Relaxed structures from a DFT study of HfCp2(NH)Cl adsorbed on Hf/N-terminated HfN(100)

They can include metastable forms and reference structures, such as a clean host or a free molecule. Learned potentials proposed many of the starting structures, and made any amorphous part.

A slab (C10ClH11Hf61N61), relaxed in rev-vdW-DF2 with the first 60 atoms held:
144
Lattice="13.205 0 0 -6.2141 11.6514 0 0 0 27.5" pbc="T T F"
N 0.01 0 6
Hf 8.166 0.388 6
N 3.117 0.777 6
Hf 11.273 1.165 6
N 6.224 1.554 6
Hf 1.175 1.942 6
N 9.331 2.33 6
Hf 4.282 2.719 6
N -0.767 3.107 6
Hf 7.389 3.495 6
N 2.34 3.884 6
Hf 10.496 4.272 6
N 5.447 4.661 6
Hf 0.398 5.049 6
N 8.554 5.437 6
Hf 3.505 5.826 6
N -1.544 6.214 6
Hf 6.613 6.603 6
N 1.563 6.991 6
Hf -3.485 7.379 6
N 4.671 7.768 6
Hf -0.378 8.156 6
N 7.778 8.544 6
Hf 2.729 8.933 6
N -2.32 9.321 6
Hf 5.836 9.71 6
N 0.787 10.098 6
Hf -4.262 10.486 6
N 3.894 10.875 6
Hf -1.155 11.263 6
Hf 0.01 0 8.265
N 8.166 0.388 8.265
Hf 3.117 0.777 8.265
N 11.273 1.165 8.265
Hf 6.224 1.554 8.265
N 1.175 1.942 8.265
Hf 9.331 2.33 8.265
N 4.282 2.719 8.265
Hf -0.767 3.107 8.265
N 7.389 3.495 8.265
Hf 2.34 3.884 8.265
N 10.496 4.272 8.265
Hf 5.447 4.661 8.265
N 0.398 5.049 8.265
Hf 8.554 5.437 8.265
N 3.505 5.826 8.265
Hf -1.544 6.214 8.265
N 6.613 6.603 8.265
Hf 1.563 6.991 8.265
N -3.485 7.379 8.265
Hf 4.671 7.768 8.265
N -0.378 8.156 8.265
Hf 7.778 8.544 8.265
N 2.729 8.933 8.265
Hf -2.32 9.321 8.265
N 5.836 9.71 8.265
Hf 0.787 10.098 8.265
N -4.262 10.486 8.265
Hf 3.894 10.875 8.265
N -1.155 11.263 8.265
Hf 8.156 0.396 10.532
Hf 11.273 1.166 10.531
Hf 1.194 1.929 10.527
Hf 4.28 2.692 10.527
Hf 7.384 3.483 10.532
Hf 10.495 4.273 10.529
Hf 0.396 5.05 10.531
Hf 3.506 5.827 10.531
Hf 6.613 6.603 10.53
Hf -3.484 7.377 10.531
Hf -0.378 8.155 10.53
Hf 2.732 8.931 10.531
Hf 5.837 9.709 10.53
Hf -4.251 10.505 10.528
Hf -1.17 11.286 10.54
N 0.013 0.001 10.574
N 3.116 0.779 10.599
N 6.221 1.553 10.579
N 9.33 2.331 10.567
N -0.759 3.103 10.578
N 2.344 3.878 10.576
N 5.442 4.65 10.578
N 8.55 5.432 10.567
N -1.545 6.214 10.562
N 1.564 6.991 10.564
N 4.673 7.767 10.563
N 7.784 8.552 10.572
N -2.318 9.327 10.562
N 0.782 10.104 10.563
N 3.891 10.877 10.567
Hf 9.335 2.328 12.718
Hf -0.775 3.114 12.724
Hf 2.338 3.897 12.715
Hf 5.451 4.67 12.719
Hf 8.559 5.439 12.718
Hf -1.541 6.212 12.718
Hf 1.562 6.992 12.72
Hf 4.668 7.769 12.72
Hf 7.771 8.535 12.717
Hf -2.316 9.303 12.704
Hf 0.798 10.092 12.702
Hf 3.895 10.874 12.718
Hf 6.991 11.649 12.721
N 8.173 0.383 12.84
Hf 6.234 1.556 12.8
N 1.163 1.95 12.812
N 4.286 2.733 12.791
N 7.392 3.503 12.833
N -4.265 10.472 12.818
N -1.161 11.254 12.838
N 11.274 1.165 12.859
N 10.496 4.273 12.861
N 0.398 5.048 12.858
N 3.507 5.823 12.862
N 6.613 6.602 12.858
N -3.487 7.378 12.861
N -0.377 8.158 12.859
N 2.73 8.933 12.86
N 5.838 9.708 12.859
Hf 3.113 0.762 12.969
N 2.947 0.987 15.101
H 2.199 1.688 15.174
H -0.498 10.176 15.205
Cl 6.294 1.636 15.508
H -3.167 9.842 15.499
C -1.053 10.248 16.137
H 3.095 3.853 16.27
C -2.443 10.056 16.285
Hf 4.171 0.861 16.676
C 3.331 3.217 17.121
C -0.507 10.587 17.41
H 1.397 2.155 17.518
H 5.489 3.666 17.476
C -2.774 10.318 17.643
H 0.539 10.807 17.613
C 2.441 2.32 17.772
C 4.591 3.123 17.758
H -3.771 10.258 18.075
C -1.565 10.604 18.34
C 3.158 1.671 18.81
C 4.492 2.163 18.798
H -1.481 10.839 19.398
H 2.752 0.937 19.5
H 5.295 1.859 19.465

A slab (C10ClH11Hf61N61), relaxed in rev-vdW-DF2 with the first 60 atoms held:
144
Lattice="13.205 0 0 -6.2141 11.6514 0 0 0 27.5" pbc="T T F"
N 0.01 0 6
Hf 8.166 0.388 6
N 3.117 0.777 6
Hf 11.273 1.165 6
N 6.224 1.554 6
Hf 1.175 1.942 6
N 9.331 2.33 6
Hf 4.282 2.719 6
N -0.767 3.107 6
Hf 7.389 3.495 6
N 2.34 3.884 6
Hf 10.496 4.272 6
N 5.447 4.661 6
Hf 0.398 5.049 6
N 8.554 5.437 6
Hf 3.505 5.826 6
N -1.544 6.214 6
Hf 6.613 6.603 6
N 1.563 6.991 6
Hf -3.485 7.379 6
N 4.671 7.768 6
Hf -0.378 8.156 6
N 7.778 8.544 6
Hf 2.729 8.933 6
N -2.32 9.321 6
Hf 5.836 9.71 6
N 0.787 10.098 6
Hf -4.262 10.486 6
N 3.894 10.875 6
Hf -1.155 11.263 6
Hf 0.01 0 8.265
N 8.166 0.388 8.265
Hf 3.117 0.777 8.265
N 11.273 1.165 8.265
Hf 6.224 1.554 8.265
N 1.175 1.942 8.265
Hf 9.331 2.33 8.265
N 4.282 2.719 8.265
Hf -0.767 3.107 8.265
N 7.389 3.495 8.265
Hf 2.34 3.884 8.265
N 10.496 4.272 8.265
Hf 5.447 4.661 8.265
N 0.398 5.049 8.265
Hf 8.554 5.437 8.265
N 3.505 5.826 8.265
Hf -1.544 6.214 8.265
N 6.613 6.603 8.265
Hf 1.563 6.991 8.265
N -3.485 7.379 8.265
Hf 4.671 7.768 8.265
N -0.378 8.156 8.265
Hf 7.778 8.544 8.265
N 2.729 8.933 8.265
Hf -2.32 9.321 8.265
N 5.836 9.71 8.265
Hf 0.787 10.098 8.265
N -4.262 10.486 8.265
Hf 3.894 10.875 8.265
N -1.155 11.263 8.265
Hf 8.181 0.407 10.515
Hf 11.269 1.19 10.518
Hf 1.171 1.958 10.543
Hf 4.293 2.738 10.536
Hf 7.407 3.506 10.504
Hf 0.378 5.046 10.545
Hf 3.519 5.824 10.534
Hf 6.623 6.579 10.507
Hf -3.49 7.344 10.519
Hf -0.395 8.133 10.527
Hf 2.726 8.931 10.517
Hf 5.83 9.719 10.518
Hf -4.253 10.499 10.524
Hf -1.16 11.261 10.52
N 0.009 0.011 10.562
N 3.125 0.791 10.56
N 6.23 1.556 10.573
N 9.33 2.326 10.558
N -0.781 3.115 10.586
N 2.343 3.894 10.573
Hf 10.478 4.269 10.643
N 5.46 4.663 10.636
N 8.56 5.43 10.614
N -1.556 6.206 10.588
N 1.561 6.987 10.57
N 4.679 7.769 10.569
N 7.779 8.54 10.57
N -2.329 9.306 10.57
N 0.783 10.097 10.574
N 3.893 10.885 10.564
Hf 3.117 0.777 12.713
Hf 6.209 1.545 12.71
N 7.383 3.434 12.677
Hf 2.368 3.901 12.722
N 6.599 6.694 12.711
Hf 1.567 6.996 12.712
N -3.53 7.392 12.748
Hf 4.659 7.786 12.71
Hf 7.778 8.579 12.695
Hf -2.322 9.336 12.713
Hf 0.784 10.091 12.708
Hf 3.902 10.863 12.703
Hf -6.194 11.645 12.7
N 8.149 0.357 12.805
N 11.293 1.136 12.778
Hf -0.719 3.094 12.793
N -0.373 8.175 12.803
N 1.193 1.946 12.856
Hf 9.302 2.277 12.923
N 4.304 2.732 12.869
Hf 5.503 4.68 12.878
N 0.413 5.065 12.851
N 3.523 5.837 12.865
Hf -1.545 6.261 12.852
N 2.724 8.937 12.855
N 5.836 9.721 12.853
N -4.253 10.49 12.864
N -1.156 11.261 12.855
N 10.481 4.272 12.976
Hf 8.436 5.411 12.969
H 0.165 2.444 14.937
N 9.281 2.428 14.956
C 6.821 5.127 15.013
H 6.087 5.973 15.004
Hf 10.404 4.079 15.253
C 8.25 5.575 15.328
H 8.485 6.651 15.257
Cl -1.848 6.765 15.353
C -0.571 2.906 15.609
H 8.937 1.786 15.671
H 0.257 4.972 15.904
C 6.56 4.098 16.026
H 5.635 3.518 16.087
H 11.344 1.161 16.167
C -0.399 4.178 16.248
C 11.684 2.169 16.387
C 8.668 4.909 16.583
C 7.594 3.995 16.918
C -1.277 4.24 17.341
C 11.238 2.993 17.435
H 9.171 5.479 17.375
H 7.614 3.317 17.774
H -1.421 5.102 17.989
H 10.487 2.734 18.179

A slab (C10ClH11Hf61N61), relaxed in rev-vdW-DF2 with the first 60 atoms held:
144
Lattice="13.205 0 0 -6.2141 11.6514 0 0 0 27.5" pbc="T T F"
N 0.01 0 6
Hf 8.166 0.388 6
N 3.117 0.777 6
Hf 11.273 1.165 6
N 6.224 1.554 6
Hf 1.175 1.942 6
N 9.331 2.33 6
Hf 4.282 2.719 6
N -0.767 3.107 6
Hf 7.389 3.495 6
N 2.34 3.884 6
Hf 10.496 4.272 6
N 5.447 4.661 6
Hf 0.398 5.049 6
N 8.554 5.437 6
Hf 3.505 5.826 6
N -1.544 6.214 6
Hf 6.613 6.603 6
N 1.563 6.991 6
Hf -3.485 7.379 6
N 4.671 7.768 6
Hf -0.378 8.156 6
N 7.778 8.544 6
Hf 2.729 8.933 6
N -2.32 9.321 6
Hf 5.836 9.71 6
N 0.787 10.098 6
Hf -4.262 10.486 6
N 3.894 10.875 6
Hf -1.155 11.263 6
Hf 0.01 0 8.265
N 8.166 0.388 8.265
Hf 3.117 0.777 8.265
N 11.273 1.165 8.265
Hf 6.224 1.554 8.265
N 1.175 1.942 8.265
Hf 9.331 2.33 8.265
N 4.282 2.719 8.265
Hf -0.767 3.107 8.265
N 7.389 3.495 8.265
Hf 2.34 3.884 8.265
N 10.496 4.272 8.265
Hf 5.447 4.661 8.265
N 0.398 5.049 8.265
Hf 8.554 5.437 8.265
N 3.505 5.826 8.265
Hf -1.544 6.214 8.265
N 6.613 6.603 8.265
Hf 1.563 6.991 8.265
N -3.485 7.379 8.265
Hf 4.671 7.768 8.265
N -0.378 8.156 8.265
Hf 7.778 8.544 8.265
N 2.729 8.933 8.265
Hf -2.32 9.321 8.265
N 5.836 9.71 8.265
Hf 0.787 10.098 8.265
N -4.262 10.486 8.265
Hf 3.894 10.875 8.265
N -1.155 11.263 8.265
Hf 8.151 0.412 10.54
Hf 11.262 1.173 10.532
Hf 1.175 1.943 10.531
Hf 4.301 2.706 10.526
Hf 7.388 3.469 10.527
Hf 10.492 4.26 10.532
Hf 0.397 5.05 10.529
Hf 3.502 5.827 10.531
Hf 6.613 6.604 10.531
Hf -3.485 7.38 10.53
Hf -0.378 8.154 10.531
Hf 2.729 8.932 10.53
Hf 5.839 9.708 10.531
Hf -4.261 10.485 10.53
Hf -1.144 11.282 10.528
N 0.006 0.003 10.567
N 3.119 0.778 10.574
N 6.223 1.556 10.599
N 9.329 2.33 10.578
N -0.768 3.108 10.567
N 2.348 3.88 10.578
N 5.451 4.655 10.575
N 8.549 5.427 10.577
N -1.548 6.209 10.567
N 1.562 6.991 10.562
N 4.671 7.768 10.564
N 7.78 8.544 10.563
N -2.314 9.329 10.572
N 0.788 10.104 10.564
N 3.888 10.88 10.565
Hf 0.011 -0.001 12.718
Hf 3.107 0.774 12.721
Hf -0.763 3.106 12.718
Hf 2.332 3.891 12.724
Hf 5.445 4.674 12.713
Hf 8.559 5.447 12.719
Hf -1.539 6.216 12.718
Hf 1.566 6.989 12.718
Hf 4.669 7.769 12.72
Hf 7.775 8.546 12.72
Hf -2.328 9.312 12.717
Hf 0.791 10.081 12.705
Hf 3.905 10.87 12.704
N 8.16 0.379 12.84
N 11.28 1.16 12.839
Hf 9.341 2.332 12.799
N 4.27 2.727 12.81
N 7.394 3.51 12.79
N 10.499 4.28 12.833
N -1.158 11.249 12.819
N 1.176 1.942 12.859
N 0.397 5.05 12.861
N 3.505 5.825 12.858
N 6.614 6.6 12.862
N -3.485 7.379 12.858
N -0.38 8.156 12.861
N 2.73 8.935 12.861
N 5.837 9.71 12.86
N -4.26 10.485 12.86
Hf 6.22 1.54 12.967
N 6.046 1.78 15.096
H 5.301 2.485 15.153
H 2.568 10.917 15.284
Cl 9.411 2.383 15.506
H -0.109 10.646 15.562
H 6.256 4.69 16.174
C 2.005 11.034 16.207
C 0.61 10.872 16.349
Hf 7.265 1.683 16.676
C 6.471 4.072 17.044
H 8.635 4.485 17.408
H 4.51 3.064 17.452
C 2.546 11.401 17.476
C 5.556 3.213 17.711
C 7.723 3.968 17.696
C 0.272 11.182 17.695
H 3.594 11.608 17.681
H -0.729 11.154 18.12
C 1.481 11.467 18.395
C 6.249 2.578 18.774
C 7.594 3.04 18.761
H 7.774 0.083 19.446
H 8.384 2.738 19.445
H 5.82 1.871 19.48

A slab (C10ClH11Hf61N61), relaxed in rev-vdW-DF2 with the first 60 atoms held:
144
Lattice="13.205 0 0 -6.2141 11.6514 0 0 0 27.5" pbc="T T F"
N 0.01 0 6
Hf 8.166 0.388 6
N 3.117 0.777 6
Hf 11.273 1.165 6
N 6.224 1.554 6
Hf 1.175 1.942 6
N 9.331 2.33 6
Hf 4.282 2.719 6
N -0.767 3.107 6
Hf 7.389 3.495 6
N 2.34 3.884 6
Hf 10.496 4.272 6
N 5.447 4.661 6
Hf 0.398 5.049 6
N 8.554 5.437 6
Hf 3.505 5.826 6
N -1.544 6.214 6
Hf 6.613 6.603 6
N 1.563 6.991 6
Hf -3.485 7.379 6
N 4.671 7.768 6
Hf -0.378 8.156 6
N 7.778 8.544 6
Hf 2.729 8.933 6
N -2.32 9.321 6
Hf 5.836 9.71 6
N 0.787 10.098 6
Hf -4.262 10.486 6
N 3.894 10.875 6
Hf -1.155 11.263 6
Hf 0.01 0 8.265
N 8.166 0.388 8.265
Hf 3.117 0.777 8.265
N 11.273 1.165 8.265
Hf 6.224 1.554 8.265
N 1.175 1.942 8.265
Hf 9.331 2.33 8.265
N 4.282 2.719 8.265
Hf -0.767 3.107 8.265
N 7.389 3.495 8.265
Hf 2.34 3.884 8.265
N 10.496 4.272 8.265
Hf 5.447 4.661 8.265
N 0.398 5.049 8.265
Hf 8.554 5.437 8.265
N 3.505 5.826 8.265
Hf -1.544 6.214 8.265
N 6.613 6.603 8.265
Hf 1.563 6.991 8.265
N -3.485 7.379 8.265
Hf 4.671 7.768 8.265
N -0.378 8.156 8.265
Hf 7.778 8.544 8.265
N 2.729 8.933 8.265
Hf -2.32 9.321 8.265
N 5.836 9.71 8.265
Hf 0.787 10.098 8.265
N -4.262 10.486 8.265
Hf 3.894 10.875 8.265
N -1.155 11.263 8.265
Hf 8.167 0.388 10.531
Hf 11.274 1.164 10.53
Hf 1.175 1.941 10.53
Hf 4.29 2.73 10.532
Hf 7.379 3.5 10.532
Hf 10.499 4.269 10.53
Hf 0.397 5.048 10.53
Hf 3.529 5.842 10.54
Hf 6.587 6.603 10.527
Hf -3.485 7.379 10.532
Hf -0.383 8.157 10.532
Hf 2.746 8.922 10.528
Hf 5.822 9.69 10.528
Hf -4.262 10.486 10.528
Hf -1.158 11.263 10.53
N 3.119 0.783 10.566
N 6.224 1.554 10.567
N 9.327 2.332 10.568
N -0.765 3.105 10.564
N 2.347 3.892 10.563
N 5.448 4.663 10.58
N 8.546 5.44 10.577
N -1.544 6.212 10.562
N 1.569 6.991 10.563
N 4.672 7.769 10.598
N 7.771 8.539 10.575
N -2.323 9.322 10.564
N 0.792 10.094 10.572
N 3.894 10.872 10.573
N -6.209 11.64 10.579
Hf 0.016 0.01 12.726
Hf 3.118 0.772 12.718
Hf 6.226 1.55 12.718
Hf 9.334 2.329 12.72
Hf -0.769 3.108 12.719
Hf 2.334 3.873 12.703
Hf 8.564 5.432 12.717
Hf -1.546 6.214 12.718
Hf 1.545 6.989 12.703
Hf 7.791 8.543 12.715
Hf -2.319 9.32 12.721
Hf 0.778 10.102 12.716
Hf 3.889 10.883 12.721
N 4.277 2.712 12.834
N 7.396 3.492 12.837
Hf 5.452 4.652 12.801
N 3.496 5.831 12.836
N 6.627 6.598 12.793
N 2.714 8.936 12.824
N 5.844 9.72 12.807
N 8.164 0.387 12.861
N 11.274 1.163 12.859
N 1.176 1.941 12.859
N 10.496 4.27 12.861
N 0.4 5.048 12.857
N -3.488 7.376 12.864
N -0.38 8.157 12.862
N -4.263 10.487 12.854
N -1.157 11.264 12.861
Hf 4.655 7.771 12.966
N 4.887 7.938 15.098
H 2.411 5.139 15.222
H 5.602 8.672 15.171
H 2.087 7.82 15.437
Cl 5.505 4.589 15.511
C 2.476 5.721 16.138
C 2.287 7.115 16.244
H 7.774 7.657 16.284
Hf 4.74 6.718 16.674
C 7.117 7.48 17.133
C 2.8 5.211 17.43
H 6.131 9.469 17.444
H 7.471 5.319 17.574
C 2.535 7.484 17.594
H 3.013 4.171 17.666
C 6.249 8.428 17.737
C 6.96 6.248 17.814
H 2.474 8.493 17.997
C 2.81 6.295 18.329
C 5.989 6.424 18.832
C 5.551 7.776 18.786
H 3.032 6.242 19.392
H 4.821 8.237 19.447
H 5.642 5.658 19.521

A slab (C10ClH11Hf61N61), relaxed in rev-vdW-DF2 with the first 60 atoms held:
144
Lattice="13.205 0 0 -6.2141 11.6514 0 0 0 27.5" pbc="T T F"
N 0.01 0 6
Hf 8.166 0.388 6
N 3.117 0.777 6
Hf 11.273 1.165 6
N 6.224 1.554 6
Hf 1.175 1.942 6
N 9.331 2.33 6
Hf 4.282 2.719 6
N -0.767 3.107 6
Hf 7.389 3.495 6
N 2.34 3.884 6
Hf 10.496 4.272 6
N 5.447 4.661 6
Hf 0.398 5.049 6
N 8.554 5.437 6
Hf 3.505 5.826 6
N -1.544 6.214 6
Hf 6.613 6.603 6
N 1.563 6.991 6
Hf -3.485 7.379 6
N 4.671 7.768 6
Hf -0.378 8.156 6
N 7.778 8.544 6
Hf 2.729 8.933 6
N -2.32 9.321 6
Hf 5.836 9.71 6
N 0.787 10.098 6
Hf -4.262 10.486 6
N 3.894 10.875 6
Hf -1.155 11.263 6
Hf 0.01 0 8.265
N 8.166 0.388 8.265
Hf 3.117 0.777 8.265
N 11.273 1.165 8.265
Hf 6.224 1.554 8.265
N 1.175 1.942 8.265
Hf 9.331 2.33 8.265
N 4.282 2.719 8.265
Hf -0.767 3.107 8.265
N 7.389 3.495 8.265
Hf 2.34 3.884 8.265
N 10.496 4.272 8.265
Hf 5.447 4.661 8.265
N 0.398 5.049 8.265
Hf 8.554 5.437 8.265
N 3.505 5.826 8.265
Hf -1.544 6.214 8.265
N 6.613 6.603 8.265
Hf 1.563 6.991 8.265
N -3.485 7.379 8.265
Hf 4.671 7.768 8.265
N -0.378 8.156 8.265
Hf 7.778 8.544 8.265
N 2.729 8.933 8.265
Hf -2.32 9.321 8.265
N 5.836 9.71 8.265
Hf 0.787 10.098 8.265
N -4.262 10.486 8.265
Hf 3.894 10.875 8.265
N -1.155 11.263 8.265
Hf 8.162 0.417 10.52
Hf 11.262 1.176 10.526
Hf 1.173 1.938 10.53
Hf 4.304 2.724 10.536
Hf 10.467 4.268 10.511
Hf 0.393 5.047 10.531
Hf 3.511 5.818 10.533
Hf 6.621 6.575 10.523
Hf -3.502 7.354 10.524
Hf -0.377 8.156 10.52
Hf 2.722 8.931 10.525
Hf 5.841 9.707 10.523
Hf -4.264 10.486 10.518
Hf -1.144 11.284 10.524
N 0.003 0.001 10.561
N 3.123 0.779 10.567
N 6.232 1.561 10.583
N 9.326 2.335 10.599
N -0.777 3.111 10.574
N 2.342 3.879 10.566
N 5.454 4.656 10.577
N 8.555 5.435 10.57
N -1.552 6.209 10.57
N 1.563 6.987 10.564
N 4.675 7.761 10.565
N 7.778 8.534 10.57
N -2.322 9.319 10.579
N 0.788 10.109 10.569
N 3.888 10.882 10.566
Hf 7.395 3.5 10.699
Hf 3.102 0.775 12.71
Hf -0.769 3.107 12.728
Hf 2.312 3.871 12.709
N 10.524 4.28 12.743
Hf -1.528 6.214 12.709
Hf 1.557 6.995 12.714
Hf 4.662 7.79 12.7
Hf 7.768 8.554 12.71
Hf -2.32 9.322 12.713
Hf 0.792 10.089 12.711
Hf 3.898 10.853 12.699
Hf -6.199 11.644 12.709
N 8.19 0.367 12.775
N 11.283 1.134 12.785
Hf 6.203 1.515 12.848
N 4.252 2.708 12.839
Hf 5.396 4.684 12.797
N 3.478 5.837 12.824
N 6.593 6.635 12.789
N -3.471 7.401 12.82
N -1.17 11.239 12.793
N 1.166 1.934 12.87
Hf 9.384 2.321 12.858
N 0.39 5.05 12.865
Hf 8.583 5.47 12.949
N -0.383 8.16 12.852
N 2.722 8.933 12.863
N 5.836 9.707 12.86
N -4.26 10.482 12.85
N 7.39 3.493 13.01
H 4.477 5.437 14.846
H 11.795 2.101 14.972
N 8.584 5.276 14.998
H 9.357 0.99 15.167
Hf 7.301 3.743 15.233
Cl 6.379 1.067 15.357
C 9.627 1.993 15.515
C 10.952 2.535 15.518
C 5.165 4.956 15.557
H 8.974 5.885 15.719
H 4.245 2.926 15.839
H 6.504 6.657 16.146
C 4.913 3.701 16.205
C 6.115 5.666 16.363
C 11.047 3.506 16.536
C 8.932 2.608 16.639
H -1.283 4.118 16.749
H 8.149 2.086 17.193
C 9.838 3.53 17.236
C 5.748 3.618 17.33
C 6.483 4.837 17.438
H 5.832 2.76 17.994
H 9.619 4.156 18.1
H 7.215 5.074 18.206
